Calculated properties

- aluminum boride (AlB₂), (101̄1) thin film, slab thickness of about 12 Å: GGA-PBE DOS within ~0.2 eV of EF 0.109 states/eV per atom
- monoclinic TiGeSi₂O₈ [C2, monoclinic]: r2SCAN+D3(BJ)-ATM (remark: doubtful: it includes the strain energy of another functional's geometry) formation energy per atom -2.72 eV per atom
- trigonal ZrSiC₂(112̄0) surface [P3m1, trigonal], slab thickness = 6.6 Å: GGA-PBEsol (remark: doubtful: the cells may differ in a second way, such as a distortion that only some of them made, so their differences needn't come from the stated change) E_surf 1.45 J m-2
- rhombohedral Ge₃C(112̄0) surface [R3m, rhombohedral], slab thickness = 5.4 Å: GGA-PBE DOS within ~0.2 eV of EF 0.437 states/eV per atom
- ZnSe [I-4m2], neutral Zn interstitial, under +1.2% of biaxial strain in the (001) plane, 32-atom cell, Se-rich: GGA-PBEsol E_f 3.99 eV
- α-Ge(001) surface, H-passivated thin film, t = 13.0 Å: DFT-LDA electron affinity χ 4.33 eV
- K2NiF4-type Ba₂PbO₄(001) surface, slab thickness = 6.7 Å: HSE06@PBE electron affinity χ 2.26 eV
- monoclinic cadmium mercury zinc telluride (Cd₂HgZn₂Te₅) [Cm, monoclinic]: r²SCAN effective mass of electrons 0.08 m₀